amorphous InGaZnO4, In atom (with a share of the trapped electrons; neighbours O at 2.13, 2.15 and 2.18 Å; nearest metal Ga at 2.95 Å; 4.61 Å from the defect) at interstitial H (charge -1; as a hydroxyl; nearest metals Ga at 2.2 Å, Ga at 2.5 Å, Ga at 2.7 Å, Zn at 2.8 Å and In at 3.0 Å)
functional: HSE06 on r²SCAN geometries
remark: such values missed their lab check, which had only other elements; a learned potential made the glass; metals trap two of the electrons, and in HSE06 such forms are almost never as stable as charge +1; includes a lasting rearrangement of the glass
¹¹⁵In quadrupolar coupling constant C_Q: 321 MHz
η (EFG): 0.82

amorphous In2O3, In atom (bonded to 5 O and 1 H; to 6 O without the defect; 2.00 Å from the defect) at an O vacancy holding two H (charge +2; as one H on metal and a hydroxyl; the missing O was bonded to 4 In; nearest metals In at 1.9 Å, In at 2.2 Å, In at 2.3 Å, In at 2.5 Å and In at 3.7 Å)
functional: LAK on r²SCAN geometries
remark: such values missed their lab check, which had only other elements; a learned potential made the glass
¹¹⁵In quadrupolar coupling constant C_Q: 214 MHz

amorphous In-Ga-Zn oxide (In:Ga:Zn = 2:1:2), In atom (bonded to 5 O; 2.64 Å from the defect) at interstitial H (charge +1; as a hydroxyl; nearest metals Zn at 2.5 Å, Zn at 2.5 Å, Zn at 2.5 Å, In at 2.6 Å and In at 2.7 Å)
functional: LAK on r²SCAN geometries
remark: such values missed their lab check, which had only other elements; a learned potential made the glass; the structure isn't a minimum in HSE06
¹¹⁵In quadrupolar coupling constant C_Q: 249 MHz

amorphous In-Ga-Zn oxide (In:Ga:Zn = 2:2:1), In atom (bonded to 5 O; to 6 O without the defect; 2.55 Å from the defect) at interstitial H (charge -1; as a hydroxyl; nearest metals Ga at 2.4 Å, In at 2.6 Å, In at 2.6 Å, In at 2.6 Å and In at 2.9 Å)
functional: HSE06 on r²SCAN geometries
remark: such values missed their lab check, which had only other elements; a learned potential made the glass; it may ionize in a larger cell; metals trap two of the electrons, and in HSE06 such forms are almost never as stable as charge +1
¹¹⁵In quadrupolar coupling constant C_Q: 148 MHz